First-principles data

| compound | case | functional | remark | ground-state C partial charge from intrinsic atomic orbitals [e] |
|---|---|---|---|---|
| SiO2 on a 4H-SiC(11-20) substrate | C atom (bonded to 1 C at 1.51 Å and 3 Si at 1.95 to 1.99 Å; 1.6 Å from the defect's centre; 2.4 Å into the 4H-SiC from the interface) at a Si vacancy (charge +2; 3.8 Å into the 4H-SiC from the interface) in a stack | DFT-HSE06 | one small model of the interface; atoms move off their sites | -0.75 |